DFT results

Crystal	Symmetry	Theory	DOS(E_F) [per eV per atom]
Ga5NpPt	P4/mmm	r²SCAN	0.38
Bi6La5Sr	C2/m	r²SCAN+rVV10	0.39
RhSi3Th	I4mm	r²SCAN	0.31
La5SiSn2	Pbam	r²SCAN	0.54
PdRhV2	P4/mmm	r²SCAN	0.81
InMg2Pd2	Immm	r²SCAN	0.33
Mg5Zn	Amm2	r²SCAN	0.33
AlPdZr	P63/mmc	r²SCAN	0.54
BaNi2Rh	R3m	r²SCAN	0.88
La12Zn5Sn	Immm	r²SCAN	1.01
Sc4Co2Ag	R-3m	r²SCAN	0.60
Al2Au2CaZn	P-3m1	r²SCAN	0.27
AgAuSn3	C2/c	r²SCAN	0.33
MgPd9Sc2	P4/mmm	r²SCAN	0.76
LiZn5F12	Cmmm	r²SCAN	0.30
YZrRu4	F-43m	r²SCAN	0.55